DFT results

| Formula | Case | Functional | Remark | Result |
|---|---|---|---|---|
| a free-standing (001) film of 6 cation layers cut from monoclinic (P21/c) ZrO2 | with 2 H2O taken up on each face per 27 Å² cell | r2SCAN on r2SCAN+rVV10 geometries | not checked against measurements | E$_{rel}$ w.r.t. monoclinic P21/c bulk and H$_2$O(g) at 0 K -26.0 meV per cation |
| unsupported 6-cation-layer (100) slab cleaved from ferroelectric o-Hf$_{0.5}$Zr$_{0.5}$O$_2$ (Pca21) | polar axis c, Hf and Zr in alternate planes, with 2 H2O taken up on each face per 26 Å² cell | one-shot HSE06 on r2SCAN+rVV10 orbitals and geometries | not checked against measurements | E$_{rel}$ w.r.t. monoclinic P21/c bulk and H$_2$O(g) at 0 K 73.7 meV per cation; bulk energy difference ΔE, parent phase minus monoclinic (P21/c) phase 66.1 meV per cation |
| a free-standing (100) film of 6 cation layers cut from antipolar orthorhombic (Pbca) HfO2 | indexed on a 10.0 × 5.2 × 5.0 Å cell, with 3 H2O taken up on each face per 26 Å² cell | one-shot HSE06 on r2SCAN+rVV10 orbitals and geometries | not checked against measurements | E$_{rel}$ w.r.t. monoclinic P21/c bulk and H$_2$O(g) at 0 K -20.3 meV per cation; bulk energy difference ΔE, parent phase minus monoclinic (P21/c) phase 56.9 meV per cation |